r²SCAN on HSE06 geometries run on low quartz (silicon dioxide), F-Al pair (F_O–Al_Si), charge -1, spin 1/2, about C1 symmetry, nucleus: O with 1 Si at 1.58 Å and 1 Al at 1.73 Å, 3.31 Å from the atom with the most spin (remark: this charge is never the stable one; in a test radical the isotropic part was over 25% off the all-electron value) finished: isotropic hyperfine parameter a for ¹⁷O = -47.9 MHz, anisotropic part b of the ¹⁷O hyperfine interaction (A∥ = a_iso + 2b) = -3.11 MHz
HSE06 (partly with r²SCAN force constants) + T-matrix and Boltzmann transport run on indium gallium zinc oxide (ZnInGaO4) [R3m], substitutional B impurity at the Ga site (B_Ga), ordered model, charge +2, B relaxed off the site, no free-carrier scattering, 1e20 defects/cm³ (remark: the same calculation in r2SCAN missed its lab check on dopants that give free carriers; the defect's scattering is probably a little low; the real, disordered material conducts heat much less well) finished: avg. phonon-defect relaxation rate 1/τ_def (f = 0.5 THz) = 0.11 ns⁻¹, avg. phonon-defect relaxation rate 1/τ_def (f = 1 THz) = 1.8 ns⁻¹, avg. phonon-defect relaxation rate 1/τ_def (f = 1.5 THz) = 11 ns⁻¹, avg. phonon-defect relaxation rate 1/τ_def (f = 2 THz) = 47 ns⁻¹, avg. phonon-defect relaxation rate 1/τ_def (f = 3 THz) = 93 ns⁻¹, avg. phonon-defect relaxation rate 1/τ_def (f = 4 THz) = 100 ns⁻¹